rev-vdW-DF2 on r2SCAN+rVV10 geometries run on Si4O5N2 in non-crystalline form, reaction Si-N + H2 → Si-H + H-N of one molecule with one Si-N bond, at one 1.8 Å bond picked for a low transition state, with the attacked Si bonded to 3 N and 1 O, and the leaving N to 3 Si at angles of 88° and 129° to the bond (remark: not checked against measurements; a learned potential made the glass) finished: energy of the pre-reaction complex relative to the gas-phase molecule and the bare glass = -0.13 eV
PBE0-D3(BJ) on r2SCAN+rVV10 geometries run on amorphous As2Se3, reaction As-Se + HCl → As-Cl + H-Se of one molecule with one As-Se bond, at one 2.42 Å bond picked for a low transition state, with the attacked As bonded to 3 Se, and the leaving Se to 2 As at an angle of 105° to the bond (remark: not checked against measurements; a learned potential made the glass) finished: energy of the pre-reaction complex relative to the gas-phase molecule and the bare glass = -0.43 eV
rev-vdW-DF2 on r2SCAN+rVV10 geometries run on Si40C44H60 model of a-SiC:H at 42 at% H, reaction Si-CH3 + H2S → Si-SH + CH4 of one molecule with one Si-CH3 bond, at one 1.87 Å bond picked for a low transition state, with the attacked Si bonded to 1 H and 3 C, and the leaving C to 3 H and 1 Si at angles of 107°, 112° and 114° to the bond (remark: not checked against measurements; the glass is a bond-switching model) finished: energy of the pre-reaction complex relative to the gas-phase molecule and the bare glass = 0.00 eV
rev-vdW-DF2 on r2SCAN+rVV10 geometries run on Zn2SiO4 in non-crystalline form, reaction Si-O + H2 → Si-H + H-O of one molecule with one Si-O bond, at one 1.68 Å bond picked as typical, with the attacked Si bonded to 4 O, and the leaving O to 1 Si and 3 Zn at angles of 87°, 108° and 108° to the bond (remark: not checked against measurements; a learned potential made the glass; the search is unsure in glasses with a metal) finished: energy of the pre-reaction complex relative to the gas-phase molecule and the bare glass = 0.17 eV
PBE0-D3(BJ) on r2SCAN+rVV10 geometries run on Zr2Al2O7 in non-crystalline form, reaction Zr-O + NH3 → Zr-NH2 + H-O of one molecule with one Zr-O bond, at one 2.03 Å bond picked for a low transition state and for a low product, with the attacked Zr bonded to 7 O, and the leaving O to 1 Al and 2 Zr at angles of 104° and 129° to the bond (remark: not checked against measurements; a learned potential made the glass; other bonds change too; the search is unsure in glasses with a metal) finished: energy of the pre-reaction complex relative to the gas-phase molecule and the bare glass = -0.43 eV
PBE0-D3(BJ) on r2SCAN+rVV10 geometries run on SrTiO3 in non-crystalline form, reaction Ti-O + H2 → Ti-H + H-O of one molecule with one Ti-O bond, at one 1.8 Å bond picked as typical, with the attacked Ti bonded to 4 O, and the leaving O to 1 Ti and 4 Sr at angles of 83°, 86°, 106° and 120° to the bond (remark: not checked against measurements; a learned potential made the glass; the search is unsure in glasses with a metal) finished: energy of the pre-reaction complex relative to the gas-phase molecule and the bare glass = -0.17 eV
r2SCAN on r2SCAN+rVV10 geometries run on Hf2Si2O5N2 in non-crystalline form, reaction Hf-O + HCl → Hf-Cl + H-O of one molecule with one Hf-O bond, at one 2.02 Å bond picked for a low transition state, with the attacked Hf bonded to 3 O and 2 N, and the leaving O to 1 Si and 1 Hf at an angle of 104° to the bond (remark: not checked against measurements; a learned potential made the glass; the search is unsure in glasses with a metal) finished: energy of the pre-reaction complex relative to the gas-phase molecule and the bare glass = 0.50 eV
PBE0-D3(BJ) on r2SCAN+rVV10 geometries run on MgSiO3 in non-crystalline form, reaction Mg-O + NH3 → Mg-NH2 + H-O of one molecule with one Mg-O bond, at one 2.09 Å bond picked as typical, with the attacked Mg bonded to 5 O, and the leaving O to 1 Si and 3 Mg at angles of 91°, 95° and 104° to the bond (remark: not checked against measurements; a learned potential made the glass; other bonds change too; the search is unsure in glasses with a metal) finished: energy of the pre-reaction complex relative to the gas-phase molecule and the bare glass = 1.78 eV
PBE0-D3(BJ) on r2SCAN+rVV10 geometries run on GeSe in non-crystalline form, reaction Ge-Ge + H2O → Ge-OH + H-Ge of one molecule with one Ge-Ge bond, at one 2.56 Å bond picked as typical, with the attacked Ge bonded to 1 Se and 2 Ge, and the leaving Ge to 1 Se and 3 Ge at angles of 98°, 128° and 132° to the bond (remark: not checked against measurements; a learned potential made the glass; other bonds change too; includes a lasting rearrangement of the glass) finished: energy of the pre-reaction complex relative to the gas-phase molecule and the bare glass = 0.04 eV
r2SCAN on r2SCAN+rVV10 geometries run on a-C:H with a hydrogen content of 36 at.% (simulation cell C96H54), reaction C-C + HBr → C-Br + H-C of one molecule with one C-C bond, at one 1.58 Å bond picked for a low transition state, with the attacked C bonded to 4 C, and the leaving C to 1 H and 2 C at angles of 110° and 125° to the bond (remark: not checked against measurements; the glass is a bond-switching model; the molecule is no longer intact at the start) finished: energy of the pre-reaction complex relative to the gas-phase molecule and the bare glass = -1.17 eV
r2SCAN+rVV10 run on SiCO glass without hydrogen (carbon content 9 at.%, represented by Si42C10O64), reaction Si-C + HBr → Si-Br + H-C of one molecule with one Si-C bond, at one 1.97 Å bond picked for a low transition state, with the attacked Si bonded to 2 O and 2 C, and the leaving C to 4 Si at angles of 84°, 104° and 129° to the bond (remark: not checked against measurements; the glass is a bond-switching model) finished: energy of the pre-reaction complex relative to the gas-phase molecule and the bare glass = -0.27 eV
PBE0-D3(BJ) on r2SCAN+rVV10 geometries run on B-doped silica glass with B/Si = 4/15 (simulated as Si30B8O72), reaction Si-O + HCl → Si-Cl + H-O of one molecule with one Si-O bond, at one 1.62 Å bond picked for a low transition state, with the attacked Si bonded to 4 O, and the leaving O to 1 B and 1 Si at an angle of 136° to the bond (remark: not checked against measurements; the glass is a bond-switching model) finished: energy of the pre-reaction complex relative to the gas-phase molecule and the bare glass = -0.29 eV
r2SCAN on r2SCAN+rVV10 geometries run on SiOₓ glass (x = 1.5, simulated as Si44O66), reaction Si-O + NH3 → Si-NH2 + H-O of one molecule with one Si-O bond, at one 1.63 Å bond picked as typical, with the attacked Si bonded to 4 O, and the leaving O to 2 Si at an angle of 156° to the bond (remark: not checked against measurements; the glass is a bond-switching model) finished: energy of the pre-reaction complex relative to the gas-phase molecule and the bare glass = -0.15 eV
PBE0-D3(BJ) on r2SCAN+rVV10 geometries run on La2Hf2O7 in non-crystalline form, reaction La-O + NH3 → La-NH2 + H-O of one molecule with one La-O bond, at one 2.55 Å bond picked as typical, with the attacked La bonded to 8 O, and the leaving O to 1 Hf and 3 La at angles of 101°, 111° and 115° to the bond (remark: not checked against measurements; a learned potential made the glass; other bonds change too; the search is unsure in glasses with a metal; includes a lasting rearrangement of the glass) finished: energy of the pre-reaction complex relative to the gas-phase molecule and the bare glass = 1.38 eV
r2SCAN on r2SCAN+rVV10 geometries run on threefold-coordinated (sp²) amorphous BN, reaction B-N + HCl → B-Cl + H-N of one molecule with one B-N bond, at one 1.45 Å bond picked for a low transition state, with the attacked B bonded to 3 N, and the leaving N to 3 B at angles of 112° and 115° to the bond (remark: not checked against measurements; the glass is a bond-switching model) finished: energy of the pre-reaction complex relative to the gas-phase molecule and the bare glass = -0.14 eV
rev-vdW-DF2 on r2SCAN+rVV10 geometries run on BPSG dielectric containing three boron and two phosphorus atoms per 14 silicon atoms (represented by Si28B6P4O75), reaction Si-O + HCl → Si-Cl + H-O of one molecule with one Si-O bond, at one 1.62 Å bond picked for a low transition state, with the attacked Si bonded to 4 O, and the leaving O to 2 Si at an angle of 137° to the bond (remark: not checked against measurements; the glass is a bond-switching model) finished: energy of the pre-reaction complex relative to the gas-phase molecule and the bare glass = -0.50 eV
r2SCAN+rVV10 run on HfAl2O5 in non-crystalline form, reaction Hf-O + H2 → Hf-H + H-O of one molecule with one Hf-O bond, at one 1.93 Å bond picked for a low transition state, with the attacked Hf bonded to 7 O, and the leaving O to 2 Hf at an angle of 150° to the bond (remark: not checked against measurements; a learned potential made the glass; the search is unsure in glasses with a metal) finished: energy of the pre-reaction complex relative to the gas-phase molecule and the bare glass = 0.54 eV
rev-vdW-DF2 on r2SCAN+rVV10 geometries run on hydrogenated amorphous silicon carbonitride (SiCN:H) with 21% H (modelled as Si46N32C26H28), reaction Si-H + H2 → Si-H + H2 of one molecule with one Si-H bond, at one 1.47 Å bond picked for a low transition state, with the attacked Si bonded to 1 H, 2 N and 1 C, and the leaving H to 1 Si (remark: not checked against measurements; the glass is a bond-switching model; this glass's gap and easiest reactions may be those of defects) finished: energy of the pre-reaction complex relative to the gas-phase molecule and the bare glass = 0.88 eV
PBE0-D3(BJ) on r2SCAN+rVV10 geometries run on In2O3 in non-crystalline form, reaction In-O + H2 → In-H + H-O of one molecule with one In-O bond, at one 2.23 Å bond picked as typical, with the attacked In bonded to 6 O, and the leaving O to 4 In at angles of 101°, 103° and 114° to the bond (remark: not checked against measurements; a learned potential made the glass; other bonds change too; the search is unsure in glasses with a metal) finished: energy of the pre-reaction complex relative to the gas-phase molecule and the bare glass = 1.09 eV
r2SCAN on r2SCAN+rVV10 geometries run on WO3 in non-crystalline form, reaction W-O + NH3 → W-NH2 + H-O of one molecule with one W-O bond, at one 1.7 Å bond picked as typical, with the attacked W bonded to 5 O, and the leaving O to 1 W (remark: not checked against measurements; a learned potential made the glass; its cells are open ones, with large voids; the search is unsure in glasses with a metal) finished: energy of the pre-reaction complex relative to the gas-phase molecule and the bare glass = -1.10 eV
rev-vdW-DF2 on r2SCAN+rVV10 geometries run on amorphous GeS2, reaction Ge-S + HBr → Ge-Br + H-S of one molecule with one Ge-S bond, at one 2.27 Å bond picked as typical, with the attacked Ge bonded to 4 S, and the leaving S to 2 Ge at an angle of 82° to the bond (remark: not checked against measurements; a learned potential made the glass) finished: energy of the pre-reaction complex relative to the gas-phase molecule and the bare glass = -0.34 eV
r2SCAN+rVV10 run on Si52N56H16 supercell representing Si-rich amorphous SiN:H with 13 at% H, reaction Si-H + HCl → Si-Cl + H2 of one molecule with one Si-H bond, at one 1.5 Å bond picked for a low transition state and for a low product, with the attacked Si bonded to 1 H, 2 N and 1 Si, and the leaving H to 1 Si (remark: not checked against measurements; the glass is a bond-switching model) finished: energy of the pre-reaction complex relative to the gas-phase molecule and the bare glass = -0.38 eV
PBE0-D3(BJ) on r2SCAN+rVV10 geometries run on HfSiO4 in non-crystalline form, reaction Si-O + CH3OH → Si-OCH3 + H-O of one molecule with one Si-O bond, at one 1.62 Å bond picked as typical, with the attacked Si bonded to 4 O, and the leaving O to 2 Si at an angle of 133° to the bond (remark: not checked against measurements; a learned potential made the glass; the search is unsure in glasses with a metal) finished: energy of the pre-reaction complex relative to the gas-phase molecule and the bare glass = 0.97 eV
rev-vdW-DF2 on r2SCAN+rVV10 geometries run on a-SiO2 (1 OH per 6 Si, Si36O75H6 supercell), reaction Si-O + CH3OH → Si-OCH3 + H-O of one molecule with one Si-O bond, at one 1.63 Å bond picked for a low transition state, with the attacked Si bonded to 4 O, and the leaving O to 2 Si at an angle of 136° to the bond (remark: not checked against measurements; the glass is a bond-switching model; other bonds change too) finished: energy of the pre-reaction complex relative to the gas-phase molecule and the bare glass = -0.20 eV